B3LYP-D4/C-PCM with no outer waters run on water-solvated [Au(C3H3O4)(H2O)] complex, linear, singlet, ligand bound by 1 carboxyl O, protonated at carboxyl O; ligand, in any protonation state: malonate finished: gold–carboxyl oxygen bond length = 2.032 Å, gold–water bond length = 2.084 Å